{"formula": "Si-Si bond cleavage in Si(SiH3)2(OH)-SiH3 (a cluster model of silicon) by OH⁻ in aqueous solution", "case": "associative pathway, 2 additional explicit waters, etchant concentration 1 mol/L", "xc": "ωB97M-V/SMD//B3LYP-D4", "remark": "this method missed its lab check", "Gibbs energy ΔG of the post-reactive complex relative to the reactants at infinite separation (25 °C) [kJ/mol]": -107.3}
{"formula": "cleavage of the Ga–As bond by H3PO4 in water for the Ga(OH)2(H2O)-AsH2 cluster model of GaAs", "case": "4 added explicit waters, c(etchant) = 1 mol/L, via initial addition of the new group to the metal", "xc": "PBE0-D3(BJ)/SMD//B3LYP-D4", "remark": "this method missed its lab check; includes the metal's uptake of water; the metal may hold too few waters", "Gibbs energy ΔG of the post-reactive complex relative to the reactants at infinite separation (25 °C) [kJ/mol]": -7.3}
{"formula": "aqueous hydrolysis of the silicon–nitrogen bond by H2O in silicon nitride modeled as the Si(NH2)2(OH)-NHSiH3 cluster", "case": "1 additional explicit water molecule(s), neat water, associative pathway", "xc": "ωB97M-V/SMD//B3LYP-D4", "remark": "this method missed its lab check", "Gibbs energy ΔG of the post-reactive complex relative to the reactants at infinite separation (25 °C) [kJ/mol]": -32.5}
{"formula": "the aqueous cleavage of the Ge-O bond of Ge(OH)-OGeOH (a cluster model of GeO) by OH⁻", "case": "3 further explicit waters, etchant at 1 mol/L, associative path", "xc": "LC-ωPBE-D3(BJ)/SMD//B3LYP-D4", "remark": "this method missed its lab check", "Gibbs energy ΔG of the post-reactive complex relative to the reactants at infinite separation (25 °C) [kJ/mol]": -48.2}
{"formula": "HCl-induced Ge–N bond rupture in the oxidized germanium nitride surface model GeF3-NH2 under aqueous conditions", "case": "3 more waters included explicitly, 1 mol dm⁻³ etchant with its components already associated, proceeds associatively", "xc": "DLPNO-CCSD(T)/CBS//B3LYP-D4 plus ωB97M-V/SMD solvation", "remark": "this method missed its lab check", "Gibbs energy ΔG of the post-reactive complex relative to the reactants at infinite separation (25 °C) [kJ/mol]": -75.8}
{"formula": "cleavage of the Si–O bond by H3PO4 in water for the Si(OH)3-OSi(OSiH3)3 cluster model of SiO2", "case": "associative pathway, 3 additional explicit waters, etchant concentration 1 mol/L", "xc": "r2SCAN-D4/SMD//B3LYP-D4", "remark": "this method missed its lab check", "Gibbs energy ΔG of the post-reactive complex relative to the reactants at infinite separation (25 °C) [kJ/mol]": 26.6}
{"formula": "SiF3–NHSi(CH3)3 + H3O⁺(aq) (Si–N acid hydrolysis, SiCN cluster model)", "case": "associative pathway, 3 additional explicit waters, etchant concentration 1 mol/L", "xc": "LC-ωPBE-D3(BJ)/SMD//B3LYP-D4", "remark": "this method missed its lab check; probably too high, as the hydronium must stay beside the bond", "Gibbs energy ΔG of the post-reactive complex relative to the reactants at infinite separation (25 °C) [kJ/mol]": -43.2}
{"formula": "B-O bond-breaking reaction of water with the borosilicate glass model B(OH)2-OSi(OH)3 in aqueous solution (aided by H3PO4)", "case": "associative pathway, 3 additional explicit waters, etchant concentration 1 mol/L", "xc": "r2SCAN-D4/SMD//B3LYP-D4", "remark": "this method missed its lab check", "Gibbs energy ΔG of the post-reactive complex relative to the reactants at infinite separation (25 °C) [kJ/mol]": 12.5}
{"formula": "breaking of the Si–O linkage by the H2F3⁻ ion in water for phosphosilicate glass modeled as the Si(OH)3-OPO(OH)2 cluster", "case": "associative pathway, 3 additional explicit waters, etchant concentration 1 mol/L", "xc": "PBE0-D3(BJ)/SMD//B3LYP-D4", "remark": "this method missed its lab check", "Gibbs energy ΔG of the post-reactive complex relative to the reactants at infinite separation (25 °C) [kJ/mol]": -45.9}
{"formula": "the aqueous oxidation of the Si-Si bond of Si(OH)2-Si on an edge of a ten-atom cage cut from silicon and capped with H, as on a (100) face (a cluster model of silicon) by H2O2 with F⁻", "case": "3 further explicit waters, etchant at 1 mol/L, its parts already together, multistep oxidation", "xc": "ωB97M-V/SMD//B3LYP-D4", "remark": "this method missed its lab check", "Gibbs energy ΔG of the post-reactive complex relative to the reactants at infinite separation (25 °C) [kJ/mol]": -513.1}
{"formula": "the aqueous oxidation of the Ge-H bond of GeH(GeH3)2-H (a cluster model of germanium) by Cl2", "case": "3 further explicit waters, etchant at 1 mol/L, one-step oxidation", "xc": "ωB97M-V/SMD//B3LYP-D4", "remark": "this method missed its lab check", "Gibbs energy ΔG of the post-reactive complex relative to the reactants at infinite separation (25 °C) [kJ/mol]": -277.0}
{"formula": "cleavage of the Y–O bond by HF in water for the Y(OH)2(H2O)-OY(OH)2(H2O) cluster model of Y2O3", "case": "3 added explicit waters, c(etchant) = 1 mol/L, via initial addition of the new group to the metal", "xc": "ωB97M-V/C-PCM//B3LYP-D4", "remark": "this method missed its lab check; includes the metal's uptake of water; the metal may hold too few waters; forms with a further bridge, which can be much lower, were left out", "Gibbs energy ΔG of the post-reactive complex relative to the reactants at infinite separation (25 °C) [kJ/mol]": -137.9}
{"formula": "the aqueous cleavage of the Sn-O bond of SnF3-OSn(OH)3 (a cluster model of SnO2) by HF with H3O⁺", "case": "3 further explicit waters, etchant at 1 mol/L, its parts already together, a path on which the metal first binds the new group", "xc": "ωB97M-V/C-PCM//B3LYP-D4", "remark": "this method missed its lab check; a structure keeps a stray imaginary mode; includes the metal's uptake of water; the metal may hold too few waters; forms with a further bridge, which can be much lower, were left out", "Gibbs energy ΔG of the post-reactive complex relative to the reactants at infinite separation (25 °C) [kJ/mol]": -178.5}
{"formula": "Si–N bond cleavage in Si(OH)3-NHSi(OH)3 (a silicon nitride cluster model) by HF2⁻ with NH4⁺ in aqueous solution", "case": "3 more waters included explicitly, 1 mol dm⁻³ etchant with its components already associated, proceeds associatively", "xc": "PBE0-D3(BJ)/SMD//B3LYP-D4", "remark": "this method missed its lab check", "Gibbs energy ΔG of the post-reactive complex relative to the reactants at infinite separation (25 °C) [kJ/mol]": -44.2}
{"formula": "H3PO4-promoted aqueous hydrolysis of the Si-Si bond of Si(SiH3)2F-SiH3 (Si cluster model)", "case": "associative pathway, 3 additional explicit waters, etchant concentration 1 mol/L", "xc": "LC-ωPBE-D3(BJ)/SMD//B3LYP-D4", "remark": "this method missed its lab check", "Gibbs energy ΔG of the post-reactive complex relative to the reactants at infinite separation (25 °C) [kJ/mol]": -53.5}
{"formula": "the aqueous cleavage of the Ge-Ge bond of Ge(GeH3)(OH)F-GeH3 (a cluster model of germanium) by OH⁻", "case": "3 further explicit waters, etchant at 1 mol/L, associative path", "xc": "ωB97M-V/SMD//B3LYP-D4", "remark": "this method missed its lab check", "Gibbs energy ΔG of the post-reactive complex relative to the reactants at infinite separation (25 °C) [kJ/mol]": -26.8}
{"formula": "the aqueous cleavage of the Si-O bond of SiF3-OAl(OH)2(H2O) (a cluster model of a silicate of Al) by acid hydrolysis with H3O⁺", "case": "3 further explicit waters, etchant at 1 mol/L, associative path", "xc": "ωB97M-V/C-PCM//B3LYP-D4", "remark": "this method missed its lab check; includes the metal's uptake of water; the metal may hold too few waters; forms with a further bridge, which can be much lower, were left out", "Gibbs energy ΔG of the post-reactive complex relative to the reactants at infinite separation (25 °C) [kJ/mol]": -1.1}